Relaxed structures from a DFT study of Ge on Si's site at the 90° Shockley partial in Si (Fd-3m)

They can include metastable forms and reference structures, such as a clean host or a free molecule. Learned potentials proposed many of the starting structures, and made any amorphous part.

The defect in the dipole's cell (GeSi575), relaxed in r2SCAN:
576
Lattice="18.8433 -18.9121 -0.0004 21.0148 18.9121 -0.0003 0 0 15.3992" pbc="T T T"
Si 23.082 -12.991 0.045
Si 18.671 -12.201 0.042
Si 25.255 -12.158 0.035
Si 11.93 -9.847 0.035
Si 14.169 -9.047 0.001
Si 9.706 -5.785 0.049
Si 30.719 5.797 0.049
Si 26.253 9.065 0.004
Si 28.494 9.862 0.035
Si 15.169 12.168 0.036
Si 21.753 12.213 0.042
Si 17.341 13.002 0.045
Si 21.006 -16.151 0.106
Si 16.555 -15.347 0.097
Si 16.456 -12.988 0.051
Si 7.475 -6.652 0.055
Si 9.695 -3.369 0.069
Si 31.777 -2.887 0.128
Si 5.066 -2.746 0.112
Si 35.359 2.759 0.112
Si 8.646 2.897 0.128
Si 30.736 3.38 0.074
Si 4.339 3.569 0.104
Si 32.95 6.666 0.054
Si 23.968 13.001 0.051
Si 17.241 15.355 0.104
Si 23.869 15.361 0.097
Si 19.418 16.163 0.106
Si 37.944 -0.392 0.199
Si 2.48 0.404 0.199
Si 4.737 -0.391 0.264
Si 35.687 0.403 0.264
Si 31.335 -0.609 0.535
Si 9.089 0.619 0.534
Si 29.065 -0.624 1.425
Si 11.359 0.628 1.422
Si 15.744 -0.395 1.687
Si 22.415 -0.385 1.748
Si 18.006 0.395 1.749
Si 24.678 0.406 1.687
Si 26.37 -5.924 1.839
Si 26.433 -3.586 1.799
Si 13.148 -3.472 1.823
Si 19.901 -3.54 1.822
Si 28.649 -2.904 1.784
Si 15.449 -2.741 1.816
Si 22.137 -2.734 1.811
Si 18.283 2.745 1.812
Si 24.974 2.751 1.815
Si 11.775 2.91 1.782
Si 27.276 3.483 1.828
Si 13.99 3.596 1.799
Si 20.518 3.551 1.825
Si 14.053 5.934 1.839
Si 15.295 -9.837 1.931
Si 21.947 -9.843 1.916
Si 28.52 -9.798 1.862
Si 17.526 -9.053 1.917
Si 24.143 -9.037 1.905
Si 30.738 -6.788 1.857
Si 17.56 -6.69 1.874
Si 24.165 -6.693 1.862
Si 13.085 -5.853 1.879
Si 19.793 -5.899 1.864
Si 20.63 5.91 1.864
Si 27.34 5.865 1.878
Si 16.259 6.703 1.862
Si 22.863 6.702 1.874
Si 9.686 6.798 1.857
Si 16.281 9.047 1.905
Si 22.897 9.066 1.918
Si 11.904 9.808 1.862
Si 18.477 9.854 1.916
Si 25.128 9.853 1.933
Si 17.694 -16.141 2.029
Si 19.891 -15.348 2.023
Si 13.092 -13.015 1.985
Si 19.786 -12.992 1.973
Si 15.319 -12.207 1.97
Si 21.983 -12.197 1.963
Si 10.814 -9.023 1.961
Si 10.827 -6.618 1.962
Si 32.917 -5.982 1.966
Si 6.317 -5.884 1.985
Si 32.858 -3.65 2.04
Si 6.244 -3.512 2.024
Si 34.987 -2.758 2.039
Si 8.465 -2.647 2.031
Si 31.965 2.659 2.034
Si 5.437 2.769 2.039
Si 34.184 3.525 2.025
Si 7.566 3.661 2.041
Si 7.507 5.992 1.967
Si 29.597 6.631 1.962
Si 29.61 9.036 1.961
Si 18.44 12.209 1.964
Si 25.105 12.222 1.971
Si 20.638 13.004 1.973
Si 20.533 15.36 2.023
Si 22.73 16.154 2.03
Si 1.409 -0.398 2.117
Si 39.015 0.411 2.117
Si 34.621 -0.411 2.213
Si 5.804 0.423 2.213
Si 8.085 -0.31 2.393
Si 32.341 0.321 2.394
Si 12.373 -0.304 3.417
Si 28.05 0.313 3.417
Si 25.755 -0.395 3.587
Si 14.668 0.406 3.587
Si 29.652 -3.75 3.734
Si 16.552 -3.538 3.747
Si 23.204 -3.529 3.74
Si 18.814 -2.75 3.743
Si 25.426 -2.739 3.715
Si 12.024 -2.646 3.74
Si 19.083 -0.399 3.68
Si 21.339 0.409 3.679
Si 14.996 2.749 3.716
Si 28.4 2.656 3.742
Si 21.608 2.761 3.743
Si 17.218 3.54 3.74
Si 23.871 3.549 3.746
Si 10.772 3.758 3.733
Si 18.639 -9.84 3.847
Si 25.225 -9.824 3.834
Si 20.853 -9.047 3.836
Si 27.422 -9.05 3.789
Si 14.198 -6.666 3.808
Si 20.885 -6.689 3.793
Si 27.425 -6.73 3.769
Si 29.645 -6.055 3.771
Si 16.453 -5.901 3.794
Si 23.1 -5.885 3.782
Si 17.323 5.896 3.782
Si 23.971 5.912 3.793
Si 10.779 6.063 3.77
Si 12.998 6.739 3.769
Si 19.538 6.7 3.793
Si 26.226 6.678 3.808
Si 13.002 9.059 3.789
Si 19.57 9.059 3.836
Si 15.198 9.835 3.835
Si 21.785 9.853 3.848
Si 16.557 -15.347 3.947
Si 16.456 -12.988 3.901
Si 23.082 -12.991 3.895
Si 18.671 -12.2 3.892
Si 25.255 -12.158 3.885
Si 11.93 -9.847 3.885
Si 14.169 -9.047 3.851
Si 7.474 -6.654 3.904
Si 9.705 -5.786 3.899
Si 9.695 -3.37 3.919
Si 30.73 3.381 3.919
Si 30.719 5.798 3.899
Si 32.95 6.666 3.904
Si 26.255 9.059 3.851
Si 28.494 9.859 3.885
Si 15.169 12.168 3.885
Si 21.753 12.213 3.892
Si 17.341 13.002 3.895
Si 23.967 13.001 3.902
Si 23.869 15.361 3.947
Si 21.007 -16.151 3.956
Si 31.777 -2.887 3.978
Si 5.065 -2.747 3.962
Si 37.945 -0.392 4.049
Si 2.48 0.404 4.049
Si 35.361 2.759 3.962
Si 8.646 2.897 3.978
Si 4.339 3.569 3.954
Si 17.242 15.355 3.953
Si 19.418 16.163 3.956
Si 4.737 -0.391 4.114
Si 35.688 0.403 4.114
Si 31.335 -0.609 4.384
Si 9.089 0.619 4.384
Si 29.064 -0.619 5.271
Si 11.359 0.628 5.272
Si 15.744 -0.395 5.537
Si 24.679 0.406 5.536
Si 26.433 -3.586 5.648
Si 28.648 -2.901 5.631
Si 22.416 -0.385 5.598
Si 18.006 0.396 5.598
Si 11.775 2.91 5.632
Si 13.989 3.596 5.649
Si 28.52 -9.798 5.712
Si 30.739 -6.79 5.707
Si 17.56 -6.69 5.724
Si 24.165 -6.693 5.712
Si 13.085 -5.853 5.729
Si 19.793 -5.899 5.714
Si 26.371 -5.924 5.689
Si 13.148 -3.472 5.672
Si 19.901 -3.54 5.672
Si 15.449 -2.741 5.665
Si 22.137 -2.734 5.661
Si 18.285 2.745 5.661
Si 24.974 2.752 5.665
Si 27.275 3.483 5.671
Si 20.521 3.551 5.672
Si 14.053 5.934 5.689
Si 20.63 5.91 5.713
Si 27.339 5.864 5.728
Si 16.258 6.704 5.712
Si 22.864 6.702 5.723
Si 9.686 6.798 5.707
Si 11.904 9.807 5.712
Si 13.092 -13.015 5.834
Si 19.786 -12.992 5.823
Si 15.319 -12.208 5.82
Si 21.984 -12.197 5.813
Si 15.294 -9.837 5.78
Si 21.947 -9.843 5.766
Si 17.526 -9.053 5.767
Si 10.814 -9.024 5.811
Si 24.143 -9.037 5.754
Si 10.827 -6.619 5.811
Si 32.917 -5.982 5.816
Si 6.317 -5.885 5.834
Si 7.507 5.992 5.816
Si 29.597 6.63 5.811
Si 16.281 9.047 5.755
Si 29.61 9.035 5.81
Si 22.897 9.065 5.767
Si 25.129 9.849 5.78
Si 18.477 9.855 5.766
Si 18.44 12.209 5.813
Si 25.105 12.22 5.82
Si 20.638 13.004 5.823
Si 17.696 -16.141 5.879
Si 19.892 -15.348 5.873
Si 32.858 -3.651 5.89
Si 6.244 -3.512 5.873
Si 34.987 -2.758 5.888
Si 8.465 -2.648 5.881
Si 31.96 2.659 5.88
Si 5.437 2.769 5.889
Si 34.181 3.524 5.873
Si 7.566 3.661 5.891
Si 20.533 15.36 5.873
Si 22.729 16.154 5.879
Si 1.409 -0.398 5.967
Si 39.016 0.411 5.967
Si 34.62 -0.411 6.063
Si 5.804 0.422 6.063
Si 8.085 -0.31 6.243
Si 32.34 0.321 6.243
Si 12.373 -0.304 7.267
Si 28.05 0.314 7.266
Si 25.755 -0.395 7.436
Si 14.668 0.406 7.436
Si 19.083 -0.399 7.529
Si 21.339 0.41 7.529
Si 27.422 -9.05 7.639
Si 20.885 -6.689 7.643
Si 27.425 -6.73 7.618
Si 29.645 -6.055 7.62
Si 16.453 -5.901 7.643
Si 23.1 -5.885 7.632
Si 29.652 -3.75 7.581
Si 16.552 -3.538 7.596
Si 23.204 -3.529 7.589
Si 18.814 -2.75 7.593
Si 25.426 -2.739 7.565
Si 12.024 -2.646 7.589
Si 14.996 2.749 7.565
Si 28.4 2.656 7.585
Si 21.609 2.761 7.593
Si 17.218 3.54 7.588
Si 23.871 3.549 7.596
Si 10.772 3.758 7.583
Si 17.324 5.896 7.632
Si 23.971 5.912 7.643
Si 10.779 6.063 7.62
Si 12.998 6.739 7.619
Si 19.538 6.7 7.643
Si 13.002 9.059 7.639
Si 23.082 -12.991 7.745
Si 18.671 -12.2 7.741
Si 25.255 -12.158 7.735
Si 11.93 -9.847 7.735
Si 18.639 -9.84 7.697
Si 25.225 -9.824 7.684
Si 14.169 -9.047 7.701
Si 20.853 -9.047 7.686
Si 14.198 -6.666 7.658
Si 9.705 -5.786 7.748
Si 30.719 5.798 7.748
Si 26.226 6.678 7.658
Si 19.57 9.059 7.686
Si 26.255 9.059 7.7
Si 15.198 9.835 7.685
Si 21.785 9.853 7.697
Si 28.494 9.86 7.734
Si 15.169 12.168 7.736
Si 21.753 12.213 7.741
Si 17.341 13.002 7.745
Si 23.967 13.001 7.75
Si 21.007 -16.151 7.806
Si 16.557 -15.347 7.796
Si 16.456 -12.988 7.751
Si 7.474 -6.653 7.754
Si 9.695 -3.37 7.769
Si 31.778 -2.888 7.827
Si 5.065 -2.747 7.811
Si 35.361 2.759 7.81
Si 8.646 2.897 7.828
Si 30.73 3.382 7.768
Si 4.339 3.569 7.804
Si 32.95 6.666 7.753
Si 17.241 15.355 7.803
Si 23.869 15.361 7.796
Si 19.418 16.163 7.806
Si 37.945 -0.392 7.898
Si 2.48 0.404 7.899
Si 4.737 -0.391 7.964
Si 35.687 0.403 7.963
Si 31.336 -0.61 8.233
Si 9.089 0.619 8.233
Si 29.065 -0.624 9.117
Si 11.359 0.628 9.121
Si 15.744 -0.395 9.386
Si 22.416 -0.385 9.447
Si 18.006 0.395 9.447
Si 24.678 0.406 9.386
Si 26.37 -5.924 9.539
Si 26.433 -3.586 9.498
Si 13.148 -3.472 9.522
Si 19.901 -3.54 9.522
Si 28.648 -2.904 9.479
Si 15.449 -2.741 9.515
Si 22.138 -2.734 9.511
Si 18.283 2.745 9.509
Si 24.974 2.751 9.515
Si 11.775 2.91 9.481
Si 27.276 3.484 9.514
Si 13.99 3.596 9.498
Si 20.518 3.551 9.52
Si 14.053 5.934 9.539
Si 15.295 -9.837 9.63
Si 21.947 -9.843 9.616
Si 28.52 -9.798 9.561
Si 17.526 -9.053 9.617
Si 24.143 -9.037 9.604
Si 30.738 -6.788 9.557
Si 17.56 -6.69 9.573
Si 24.165 -6.693 9.562
Si 13.085 -5.853 9.579
Si 19.793 -5.899 9.563
Si 20.63 5.91 9.563
Si 27.339 5.866 9.579
Si 16.259 6.703 9.562
Si 22.864 6.702 9.573
Si 9.686 6.798 9.557
Si 16.281 9.047 9.605
Si 22.897 9.066 9.617
Si 11.904 9.808 9.562
Si 18.477 9.855 9.616
Si 25.128 9.853 9.628
Si 17.694 -16.141 9.729
Si 19.891 -15.348 9.723
Si 13.092 -13.015 9.684
Si 19.786 -12.992 9.672
Si 15.319 -12.207 9.67
Si 21.984 -12.197 9.663
Si 10.814 -9.023 9.66
Si 10.827 -6.618 9.661
Si 32.917 -5.982 9.666
Si 6.317 -5.884 9.684
Si 32.858 -3.65 9.74
Si 6.244 -3.512 9.723
Si 34.987 -2.758 9.738
Si 8.465 -2.647 9.73
Si 31.966 2.659 9.726
Si 5.437 2.769 9.739
Si 34.185 3.525 9.721
Si 7.566 3.661 9.74
Si 7.507 5.992 9.666
Si 29.597 6.631 9.661
Si 29.61 9.036 9.66
Si 18.44 12.209 9.663
Si 25.105 12.223 9.668
Si 20.638 13.004 9.672
Si 20.533 15.36 9.723
Si 22.73 16.154 9.729
Si 1.409 -0.398 9.817
Si 39.015 0.411 9.817
Si 34.621 -0.411 9.912
Si 5.804 0.423 9.913
Si 8.085 -0.31 10.093
Si 32.34 0.322 10.092
Si 12.374 -0.304 11.116
Si 28.053 0.308 11.111
Si 25.755 -0.395 11.285
Si 14.668 0.406 11.286
Si 29.651 -3.747 11.432
Si 16.552 -3.538 11.446
Si 23.204 -3.529 11.439
Si 18.814 -2.75 11.443
Si 25.426 -2.739 11.415
Si 12.025 -2.645 11.439
Si 19.082 -0.399 11.379
Si 21.338 0.409 11.378
Si 28.417 2.645 11.409
Si 14.997 2.749 11.415
Si 21.603 2.761 11.44
Si 17.219 3.54 11.439
Si 23.862 3.55 11.441
Si 10.773 3.758 11.432
Si 18.638 -9.841 11.547
Si 25.226 -9.824 11.534
Si 20.853 -9.048 11.536
Si 27.422 -9.049 11.488
Si 14.198 -6.666 11.508
Si 20.885 -6.689 11.493
Si 27.425 -6.729 11.468
Si 29.645 -6.052 11.47
Si 16.453 -5.901 11.493
Si 23.1 -5.885 11.482
Si 17.324 5.896 11.482
Si 23.971 5.913 11.494
Si 10.779 6.063 11.47
Si 12.998 6.739 11.469
Si 19.538 6.7 11.493
Si 26.224 6.687 11.504
Si 13.002 9.059 11.489
Si 19.571 9.059 11.536
Si 26.253 9.066 11.548
Si 15.198 9.835 11.534
Si 21.785 9.853 11.547
Si 16.555 -15.347 11.646
Si 16.456 -12.988 11.601
Si 23.082 -12.991 11.594
Si 18.671 -12.201 11.591
Si 25.255 -12.158 11.585
Si 11.93 -9.847 11.584
Si 14.169 -9.047 11.551
Si 7.475 -6.652 11.603
Si 9.706 -5.785 11.598
Si 9.695 -3.369 11.619
Si 30.736 3.381 11.613
Si 30.718 5.798 11.597
Si 32.95 6.665 11.603
Si 28.495 9.862 11.584
Si 15.169 12.168 11.585
Si 21.753 12.213 11.591
Si 17.341 13.002 11.595
Si 23.968 13.001 11.6
Si 23.869 15.361 11.646
Si 21.006 -16.151 11.656
Si 31.777 -2.886 11.677
Si 5.066 -2.746 11.661
Si 37.944 -0.392 11.748
Si 2.48 0.404 11.748
Si 35.359 2.759 11.661
Si 8.646 2.897 11.678
Si 4.339 3.569 11.653
Si 17.241 15.355 11.653
Si 19.418 16.163 11.656
Si 4.737 -0.391 11.814
Si 35.687 0.403 11.814
Si 31.336 -0.608 12.083
Si 9.089 0.619 12.083
Si 29.065 -0.617 12.971
Si 11.36 0.629 12.971
Si 15.744 -0.395 13.236
Si 24.673 0.399 13.236
Si 26.433 -3.585 13.348
Si 28.648 -2.899 13.331
Si 22.412 -0.389 13.298
Si 18.007 0.396 13.298
Si 11.776 2.91 13.331
Si 13.99 3.596 13.348
Si 28.52 -9.798 13.411
Si 30.738 -6.788 13.407
Si 17.559 -6.691 13.423
Si 24.165 -6.693 13.412
Si 13.086 -5.851 13.428
Si 19.792 -5.9 13.413
Si 26.371 -5.923 13.389
Si 13.149 -3.471 13.372
Si 19.9 -3.542 13.372
Si 15.45 -2.74 13.365
Si 22.135 -2.737 13.361
Si 18.285 2.745 13.36
Si 24.939 2.742 13.364
Ge 27.275 3.486 13.369
Si 20.52 3.551 13.372
Si 14.053 5.934 13.389
Si 20.63 5.91 13.413
Si 27.34 5.903 13.429
Si 16.259 6.703 13.412
Si 22.863 6.703 13.423
Si 9.686 6.798 13.407
Si 11.904 9.808 13.412
Si 13.091 -13.016 13.534
Si 19.786 -12.992 13.522
Si 15.318 -12.208 13.52
Si 21.983 -12.197 13.513
Si 15.294 -9.837 13.48
Si 21.947 -9.843 13.466
Si 17.526 -9.054 13.467
Si 10.817 -9.02 13.51
Si 24.143 -9.036 13.454
Si 10.828 -6.616 13.511
Si 32.917 -5.982 13.516
Si 6.317 -5.884 13.534
Si 7.507 5.993 13.516
Si 29.602 6.639 13.511
Si 16.281 9.047 13.454
Si 29.613 9.042 13.51
Si 22.897 9.066 13.467
Si 18.477 9.855 13.466
Si 25.129 9.852 13.48
Si 18.44 12.209 13.513
Si 25.105 12.222 13.52
Si 20.638 13.004 13.522
Si 17.694 -16.141 13.579
Si 19.891 -15.348 13.572
Si 32.858 -3.65 13.59
Si 6.244 -3.512 13.573
Si 34.986 -2.758 13.588
Si 8.465 -2.647 13.58
Si 31.959 2.658 13.58
Si 5.437 2.769 13.589
Si 34.18 3.524 13.573
Si 7.566 3.661 13.59
Si 20.533 15.36 13.572
Si 22.73 16.154 13.579
Si 1.409 -0.398 13.667
Si 39.015 0.411 13.666
Si 34.62 -0.411 13.763
Si 5.804 0.423 13.763
Si 8.085 -0.31 13.943
Si 32.339 0.321 13.943
Si 12.374 -0.304 14.966
Si 28.052 0.309 14.971
Si 25.755 -0.395 15.137
Si 14.668 0.406 15.136
Si 19.082 -0.399 15.229
Si 21.338 0.409 15.229
Si 27.422 -9.049 15.338
Si 20.885 -6.689 15.343
Si 27.425 -6.729 15.318
Si 29.645 -6.053 15.319
Si 16.453 -5.901 15.343
Si 23.099 -5.886 15.332
Si 29.651 -3.748 15.282
Si 16.552 -3.538 15.296
Si 23.203 -3.529 15.289
Si 18.814 -2.75 15.293
Si 25.426 -2.739 15.265
Si 12.025 -2.645 15.289
Si 28.415 2.642 15.316
Si 14.997 2.749 15.265
Si 21.603 2.761 15.296
Si 17.219 3.54 15.289
Si 23.863 3.55 15.3
Si 10.773 3.758 15.282
Si 17.324 5.896 15.332
Si 23.97 5.913 15.342
Si 10.779 6.063 15.32
Si 12.998 6.739 15.318
Si 19.538 6.7 15.343
Si 13.002 9.059 15.339
Si 18.638 -9.841 15.397
Si 25.226 -9.824 15.384
Si 20.853 -9.048 15.385
Si 14.198 -6.666 15.358
Si 26.223 6.686 15.362
Si 19.571 9.059 15.386
Si 15.198 9.835 15.384
Si 21.785 9.853 15.397
